DFT results

tetragonal MoN₄TiZr₂ (I4/mmm, #139) was studied in DFT (r2SCAN), where its formation energy equals -1.5 eV/atom. Within HISS, cubic ordered FrBa₀.₅Sr₀.₅F₃ (Fm-3m, #225) (under biaxial strain of -1% in the (111) plane) is found to have a volume of 24 Å³/atom. monoclinic Ag₂S (C2/m, #12) was studied in rVV10, where its highest zone-centre vibration of the computed cell equals 241.5 cm⁻¹. Within DD-r²SCANH, monoclinic BiBr₄CdCl₂In (C2, #5) is found to have a calculated band gap of 4.5 eV. tetragonal AgCu₈ (I4/mmm, #139) (under biaxial strain of +2.4% in the (001) plane) was studied in hybrid DFT (HSE06), where its volume equals 13 Å³/atom. Within DFT (PBEsol), tetragonal O₄SiTi (I-4, #82) (remark: without LO-TO splitting) is found to have a highest zone-center phonon frequency of 1071 cm-1. rhombohedral ordered GaP₀.₂₅As₀.₅Sb₀.₂₅ (R3m, #160) was studied in DFT (PBEsol), where its density equals 5.149 g/cm³, its mean distance to the nearest neighbour equals 2.440 Å, its lattice constant a equals 4.047 Å, its lattice constant c equals 39.67 Å and its mean distance from the Ga site to its 4 nearest neighbours equals 2.481 Å. Within DFT (r2SCAN), Ge3SnSeTe3 (P4/mmm) (remark: without LO-TO splitting) is found to have a highest zone-center phonon frequency of 139 cm-1. Within MS-PBEl, Ba4SrTe5 (R-3m) is found to have a formation energy of -1.9 eV/atom. Within WC, hexagonal GePd₆Si₂ (P-62m, #189) is found to have a density of states within about 0.2 eV of the Fermi level of 0.199 states/eV per atom. Within DD-r²SCANH+SOC, hexagonal BiClSe (P6₃mc, #186) is found to have a calculated band gap of 1.5 eV. rhombohedral ordered Ta₀.₂₅Nb₀.₇₅Se₂ (R-3m, #166) was studied in HSEsol (remark: doubtful: it includes the strain energy of another functional's geometry), where its energy of mixing from TaSe2 and NbSe2 in the R-3m structure equals -1.019 meV/atom.